DFT results

With PBEsol ΔSCF on r2SCAN+rVV10 geometries, we obtain for a C atom (in C2H6N; bonded to 3 H and N; one of 2 alike) of the adsorbed product of the step SiMe3(NMe2) → SiMe3* + NMe2* on uncovered (0001) face of ruthenium (adsorbed at a surface density of 0.99 × 10¹⁴ per cm²) (remark: not checked against measurements; the product may have lower forms) a core-level C 1s binding-energy shift (relative to C bonded to 3 H and N in gaseous SiMe3(NMe2), after adding the adsorbate-free surface's work function) of -0.93 eV.
With r2SCAN ΔSCF, we obtain for the C_Ge–P_Ge center in α-germanium (at the measured lattice, charge -1, atom: C with 3 Ge at 1.94 to 1.95 Å, part of the defect) (remark: such values missed their lab check; one k-point can split like atoms by about 0.3 eV) a core-level C 1s binding-energy shift (relative to C on Ge's site at charge 0) of -1.91 eV, an initial-state part of the C 1s shift (relative to C on Ge's site at charge 0) of -1.79 eV and a final-state (screening) part of the C 1s shift (relative to C on Ge's site at charge 0) of -0.12 eV.
Calculations on a C atom (in CHO2; bonded to H and 2 O) of reacted HCOOH (split into CHO2 (on Hf) and H (on O)) on amorphous HfO2 with 6.7 OH groups/nm² (adsorbed at a surface density of 0.84 × 10¹⁴ per cm²) with r2SCAN ΔSCF on r2SCAN+rVV10 geometries (remark: not checked against measurements; one small patch, and a learned potential made the glass; other products may be lower; less sure, as electrons probably drifted into a level that the hole pulls down) yield a core-level C 1s binding-energy shift (relative to C bonded to H and 2 O in gaseous HCOOH) of -2.79 eV and a final-state (screening) part of the C 1s shift (relative to C bonded to H and 2 O in gaseous HCOOH) of -2.12 eV.
Calculations on a C atom (in C6H18N3Ti; bonded to 3 H and N; C-N 1.46 Å; one of 5 alike) of the adsorbed product of the step Ti(NMe2)4 → Ti(NMe2)3* + NMe2* on uncovered (110) face of molybdenum (adsorbed at a surface density of 0.89 × 10¹⁴ per cm²) with PBEsol ΔSCF on r2SCAN+rVV10 geometries (remark: not checked against measurements; the product may have lower forms) yield a core-level C 1s binding-energy shift (relative to C bonded to 3 H and N in gaseous Ti(NMe2)4, after adding the adsorbate-free surface's work function) of -0.56 eV.
Calculations on a C atom (in C10H14IrO4; bonded to H and 2 C; one of 2 alike) of the adsorbed product of the step N-H* + Ir(acac)3 → N-Ir(acac)2* + Hacac on NH2- and NH-covered beta-phase Si3N4(0001) (6.0 and 6.0 per nm², respectively) (adsorbed at a surface density of 0.67 × 10¹⁴ per cm²) with PBEsol ΔSCF on r2SCAN+rVV10 geometries (remark: not checked against measurements; the product may have lower forms; less sure, as electrons probably drifted into a level that the hole pulls down) yield a core-level C 1s binding-energy shift (relative to C bonded to H and 2 C in gaseous Ir(acac)3) of -0.78 eV.
Calculations on a C atom (in CH3; bonded to 3 H, and to Ir of the surface) of the adsorbed product of the step NMe2* → NMe* + CH3* (earlier: NMe2 is adsorbed alone) on uncovered (111) face of iridium (adsorbed at a surface density of 0.98 × 10¹⁴ per cm²) with RPBE ΔSCF on r2SCAN+rVV10 geometries (remark: not checked against measurements; the product may have lower forms) yield a core-level C 1s binding-energy shift (relative to C bonded to 3 H and N in gaseous HNMe2, after adding the adsorbate-free surface's work function) of -3.17 eV.
Calculations on a C atom (in C2H5Zn; bonded to 2 H, C and Zn) of reacted ZnEt2 (split into C2H5Zn (on Ru) and C2H5 (on Ru)) on clean RuAl(110) (adsorbed at a surface density of 1.00 × 10¹⁴ per cm²) with RPBE ΔSCF on r2SCAN+rVV10 geometries (remark: not checked against measurements; other products may be lower) yield a core-level C 1s binding-energy shift (relative to C bonded to 2 H, C and Zn in gaseous ZnEt2, after adding the adsorbate-free surface's work function) of -1.58 eV.
Calculations on a C atom (in C2H5; bonded to 2 H and C, and to Al of the surface) of reacted ZnEt2 (split into C2H5Zn (on Al) and C2H5 (on Al)) on bare Al(111) (coverage 0.91 per nm²) with r2SCAN ΔSCF on r2SCAN+rVV10 geometries (remark: not checked against measurements; other products may be lower) yield a core-level C 1s binding-energy shift (relative to C bonded to 2 H, C and Zn in gaseous ZnEt2, after adding the adsorbate-free surface's work function) of -2.27 eV, an initial-state part of the C 1s shift (relative to C bonded to 2 H, C and Zn in gaseous ZnEt2, after adding the adsorbate-free surface's work function) of 0.10 eV and a final-state (screening) part of the C 1s shift (relative to C bonded to 2 H, C and Zn in gaseous ZnEt2, after adding the adsorbate-free surface's work function) of -2.37 eV.
Calculations on a C atom (bonded to O and Co) of intact adsorbed CoCp(CO)2 on clean amorphous InGaZnO4 surface (adsorbed at a surface density of 0.86 × 10¹⁴ per cm²) with r2SCAN ΔSCF on r2SCAN+rVV10 geometries (remark: not checked against measurements; one small patch, and a learned potential made the glass; a bond of the surface opens; less sure, as electrons probably drifted into a level that the hole pulls down) yield a core-level C 1s binding-energy shift (relative to C bonded to O and Co in gaseous CoCp(CO)2) of 0.13 eV and a final-state (screening) part of the C 1s shift (relative to C bonded to O and Co in gaseous CoCp(CO)2) of -1.06 eV.
With r2SCAN ΔSCF on r2SCAN+rVV10 geometries, we obtain for a C atom (bonded to 3 C) of intact adsorbed benzaldehyde on O-terminated TiN(111) (1 ML of O on the sites of the next N layer, with H on one third of the O atoms) (adsorbed at a surface density of 1.08 × 10¹⁴ per cm²) (remark: not checked against measurements; an idealized termination; a bond of the surface opens) a core-level C 1s binding-energy shift (relative to C bonded to 3 C in gaseous benzaldehyde, after adding the adsorbate-free surface's work function) of -2.50 eV, an initial-state part of the C 1s shift (relative to C bonded to 3 C in gaseous benzaldehyde, after adding the adsorbate-free surface's work function) of -0.81 eV and a final-state (screening) part of the C 1s shift (relative to C bonded to 3 C in gaseous benzaldehyde, after adding the adsorbate-free surface's work function) of -1.69 eV.
With r2SCAN ΔSCF, we obtain for the point defect C_O in hexagonal lanthana [P-3m1, trigonal] (charge -2, on the O site with 6 La at 2.73 Å, atom: C with 6 La at 2.67 to 2.69 Å and 6 O at 3.24 to 3.25 Å, part of the defect) (remark: such values missed their lab check) a core-level C 1s binding-energy shift (relative to C on La's site at charge +1) of -10.17 eV, an initial-state part of the C 1s shift (relative to C on La's site at charge +1) of -7.92 eV and a final-state (screening) part of the C 1s shift (relative to C on La's site at charge +1) of -2.25 eV.
Calculations on a C atom (bonded to 2 H, and to O and Al of the surface) of intact adsorbed CH2 on amorphous Al2O3 with 7.2 OH per nm² (coverage 0.90 per nm²) with r2SCAN ΔSCF on r2SCAN+rVV10 geometries (remark: not checked against measurements; one small patch, and a learned potential made the glass; the surface is metastable, as it has a lower form; at best metastable, as a reacted form is lower; a bond of the surface opens) yield a core-level C 1s binding-energy shift (relative to C bonded to 4 H in gaseous CH4) of -0.47 eV, an initial-state part of the C 1s shift (relative to C bonded to 4 H in gaseous CH4) of 1.29 eV and a final-state (screening) part of the C 1s shift (relative to C bonded to 4 H in gaseous CH4) of -1.76 eV.
With r2SCAN ΔSCF on r2SCAN+rVV10 geometries, we obtain for a C atom (in C3H7ClSi; bonded to 3 H and C) of the adsorbed product of the step O-H* + O-Si(nPr)Cl2* → (O)2Si(nPr)Cl* + HCl (earlier: Si(nPr)Cl3 binds at O-H and loses Cl as HCl) on amorphous SiO2 with 4.1 OH per nm² (coverage 0.69 per nm²) (remark: not checked against measurements; one small patch, and a learned potential made the glass; the surface is metastable, as it has a lower form; the product may have lower forms) a core-level C 1s binding-energy shift (relative to C bonded to 3 H and C in gaseous Si(nPr)Cl3) of -0.43 eV, an initial-state part of the C 1s shift (relative to C bonded to 3 H and C in gaseous Si(nPr)Cl3) of 0.02 eV and a final-state (screening) part of the C 1s shift (relative to C bonded to 3 H and C in gaseous Si(nPr)Cl3) of -0.45 eV.
With HSE06 ΔSCF on r2SCAN geometries, we obtain for the C_O–N_O center in beta-gallium(III) oxide [C2/m, monoclinic] (charge -1, on the O site with 3 Ga at 1.84 to 1.94 Å, atom: C with 1 N at 1.56 Å and 3 Ga at 1.93 to 1.97 Å, part of the defect) (remark: such values missed their lab check) a core-level C 1s binding-energy shift (relative to interstitial C at charge +4) of -9.94 eV.
With r2SCAN ΔSCF on r2SCAN+rVV10 geometries, we obtain for a C atom (bonded to 3 F and C; C-F 1.34 to 1.35 Å, C-C 1.52 Å) of intact adsorbed hexafluoroacetylacetone (enol) on uncovered (111) face of rhodium (adsorbed at a surface density of 1.01 × 10¹⁴ per cm²) (remark: not checked against measurements) a core-level C 1s binding-energy shift (relative to C bonded to 3 F and C in gaseous Hhfac, 1.32, 1.34, 1.35 and 1.54 Å from its heavy neighbours, after adding the adsorbate-free surface's work function) of -2.53 eV, an initial-state part of the C 1s shift (relative to C bonded to 3 F and C in gaseous Hhfac, 1.32, 1.34, 1.35 and 1.54 Å from its heavy neighbours, after adding the adsorbate-free surface's work function) of -0.29 eV and a final-state (screening) part of the C 1s shift (relative to C bonded to 3 F and C in gaseous Hhfac, 1.32, 1.34, 1.35 and 1.54 Å from its heavy neighbours, after adding the adsorbate-free surface's work function) of -2.24 eV.
With r2SCAN ΔSCF on HSE06 geometries, we obtain for a C atom (bonded to 1 C at 1.48 Å and 4 Si at 1.70 to 2.06 Å; 2.4 Å from the defect's centre; 4.0 Å into the 4H-SiC from the interface at the C face (000-1) of 4H-SiC) at interstitial C (charge -2; 5.9 Å into the 4H-SiC from the interface at the C face (000-1) of 4H-SiC) in a stack of SiO2/4H-SiC (polar faces) (remark: atoms' shifts narrowly missed their lab check; one small model of the interface; includes a wider rearrangement of the stack; atoms move off their sites) a core-level C 1s binding-energy shift (relative to the mean line inside the 4H-SiC without the defect) of -2.39 eV.